Q: What does PBE0-D3(BJ) on r2SCAN+rVV10 geometries give for the reaction Si-O + H2 → Si-H + H-O of one molecule with one Si-O bond in SiO2 (amorphous, Si:OH = 6:1, model formula Si36O75H6) (lowest-lying among such bonds considered) (remark: the same calculation in r2SCAN+rVV10 missed its lab check on reaction energies; the glass is a bond-switching model)?
A: The net reaction energy E_rxn (reference: molecule in vacuum and empty glass matrix, negative values favorable) is 0.51 eV.

Task: estimate the optB88-vdW//rev-vdW-DF2 result for the surface dissociation step CH2CH* + * → C2H2* + H* on N/Ti-terminated TiN(100) (remark: not checked against measurements).
Answer: Δ_rE for separately adsorbed species 1.41 eV

Q: What does optB88-vdW//rev-vdW-DF2 give for the reaction SiF3N(CH3)2* → SiF2N(CH3)2* + F* on Si-terminated IrSi(011) (axes b < a < c) (remark: not checked against measurements)?
A: The Δ_rE for separately adsorbed species is -1.55 eV.

Q: What does rev-vdW-DF2 on r2SCAN+rVV10 geometries give for the reaction Si-O + HCl → Si-Cl + H-O of one molecule with one Si-O bond in fluorosilicate glass (SiOF) with 7% F (modelled as Si36F8O68) (at one 1.59 Å bond picked as typical, with the attacked Si bonded to 1 F and 3 O, and the leaving O to 2 Si at an angle of 153° to the bond) (remark: the same calculation in r2SCAN+rVV10 missed its lab check on reaction energies; the glass is a bond-switching model; the attacked bond doesn't fully break)?
A: The net reaction energy E_rxn (reference: molecule in vacuum and empty glass matrix, negative values favorable) is 0.98 eV.

Task: estimate the optB88-vdW//rev-vdW-DF2 result for loss of one Cl atom from adsorbed CH3Cl to the surface, forming CH3* and Cl*, on Al-terminated Al3Ta(110) (remark: not checked against measurements).
Answer: Δ_rE for separately adsorbed species -1.87 eV

Task: estimate the optB88-vdW//rev-vdW-DF2 result for loss of one O atom from adsorbed HCO to the surface, forming CH* and O*, on Si-terminated NiSi2(111) (remark: not checked against measurements).
Answer: Δ_rE for separately adsorbed species -0.03 eV

Task: estimate the RPBE//rev-vdW-DF2 result for the dissociation step *CH3NH → *CH3 + *NH on the (110) facet of RhAl terminated by both Al and Rh (remark: not checked against measurements).
Answer: Δ_rE for separately adsorbed species 0.05 eV

Task: estimate the optB88-vdW//rev-vdW-DF2 result for the dissociation of adsorbed PH into adsorbed H and P on Rh(111) (remark: not checked against measurements).
Answer: Δ_rE for separately adsorbed species -0.56 eV

Task: estimate the RPBE//rev-vdW-DF2 result for the reaction CH3OH* → CH3* + OH* on Ru(10-15) (remark: not checked against measurements).
Answer: Δ_rE for separately adsorbed species -1.27 eV

Task: estimate the optB88-vdW//rev-vdW-DF2 result for the reaction CH3* → CH2* + H* on Si-terminated Mo3Si(110) (remark: not checked against measurements).
Answer: Δ_rE for separately adsorbed species 0.71 eV

Task: estimate the RPBE//rev-vdW-DF2 result for the surface dissociation step CH3NH* + * → CH3N* + H* on Si/Ti-terminated Ti5Si3(0001) (remark: not checked against measurements; its magnetic state may differ from rev-vdW-DF2's; the program warned about an electronic state).
Answer: Δ_rE for separately adsorbed species -1.72 eV

Task: estimate the r2SCAN+rVV10//rev-vdW-DF2 result for the reaction HiPr-amd* → iPr-amd* + H* on Ni-terminated δ-Ni2Si(100) (axes b < a < c) (HiPr-amd: N,N'-diisopropylacetamidine, iPr-amd: N,N'-diisopropylacetamidinate) (remark: not checked against measurements).
Answer: Δ_rE for separately adsorbed species 0.03 eV

Q: What does HSE06-D3(BJ)//r2SCAN+rVV10 give for the etch step *Zn + *OH + HCl(g) → *Zn-Cl + H2O(g) (HCl turning OH into H2O, with its Cl going to Zn) on amorphous InGaZnO4 with 6.9 OH per nm² (1.16 nm² cell) (remark: not checked against measurements; one patch of a glass that a learned potential made; the surface is metastable, as it has a lower form)?
A: The ΔE (separated reactants → separated products, best site) is -0.92 eV.

Task: estimate the rev-vdW-DF2 result for MoO2(NH2)Cl* rearrangement to MoO2(HCl)(NH)* over Mo/N-terminated β-Mo2N(001) (remark: this method puts whole depositions too far uphill).
Answer: Δ_rE for separately adsorbed species 2.71 eV

Q: What does HSE06-D3(BJ)//r2SCAN+rVV10 with a ωB97M-V cluster correction give for the etch step (*O)3SiF + ClF3(g) → (*O)2SiF2 + *OClF2 (ClF3 breaking the Si-O back bond) on F-terminated α-cristobalite SiO2(101) (4.9 F nm⁻²) (simulation cell of 1.63 nm²) (remark: not checked against measurements; other bonds change too)?
A: The relative energy of the product (separated reactants = 0) is 0.46 eV.

Task: estimate the r2SCAN+rVV10//rev-vdW-DF2 result for the dissociation of adsorbed CH2N into adsorbed HCN and H on Mo(110) (remark: not checked against measurements).
Answer: Δ_rE for separately adsorbed species -0.86 eV

Task: estimate the r2SCAN+rVV10//rev-vdW-DF2 result for the surface dissociation step CH3CC* + * → CH2CC* + H* on Co/Si-terminated CoSi(100) (remark: not checked against measurements; the slab's lower magnetic state isn't used).
Answer: Δ_rE for separately adsorbed species 0.43 eV

Q: What does r2SCAN+rVV10//rev-vdW-DF2 give for the dissociation of adsorbed CH3CHCHC into adsorbed CH2CHCHC and H on Ir(211) (remark: not checked against measurements)?
A: The Δ_rE for separately adsorbed species is -0.79 eV.

Q: What does RPBE//rev-vdW-DF2 give for the reaction SiBr2I* → SiBr2* + I* on Si-terminated NbSi2(10-12) (remark: not checked against measurements)?
A: The Δ_rE for separately adsorbed species is -0.38 eV.

Q: What does HSE06-D3(BJ)//r2SCAN+rVV10 give for the reaction Br* + H* → HBr(g) (recombinative desorption) at two neighbouring rebonded atoms at a step's foot (Si-Br and Ge-H) on stepped Si(001)-(2×1) (rebonded SB steps, otherwise clean) (A = 4.73 nm² per surface cell) (remark: not checked against measurements; a structure isn't fully relaxed; the steps were kept buckled, though a level form with spins is lower in some methods)?
A: The energy of reaction to the separated products is 2.68 eV.

Q: What does HSE06-D3(BJ)//r2SCAN+rVV10 give for the reaction C (second layer) + Si (top layer) → C (top layer) + Si (second layer) (direct exchange between the top two layers; the two bonded atoms swap places directly, with no adatom or vacancy to help) on Cl-covered Si(001)-2×1 (2.36 nm² cell) (remark: not checked against measurements)?
A: The Δ_rE is 1.31 eV.

Q: What does r2SCAN+rVV10//rev-vdW-DF2 give for the reaction Ti(N(CH3)2)(Cp)* → Ti(N(CH3)2)* + (Cp)* on Si-terminated TiSi(210) (axes b < c < a) (remark: this method puts whole depositions too far uphill)?
A: The Δ_rE for separately adsorbed species is 1.48 eV.

Q: What does rev-vdW-DF2 give for the surface reaction SiH3N(C(CH3)(NCH(CH3)2))(CH(CH3)2)(ads) → iPr-amd(ads) + SiH3(ads) on Co(0001) (iPr-amd: N,N'-diisopropylacetamidinate) (remark: not checked against measurements)?
A: The Δ_rE for separately adsorbed species is -2.25 eV.

Q: What does r2SCAN+rVV10//rev-vdW-DF2 give for the surface dissociation step C2H5* + * → C2H4* + H* on Al/Ni-terminated NiAl(110) (remark: not checked against measurements)?
A: The Δ_rE for separately adsorbed species is -0.15 eV.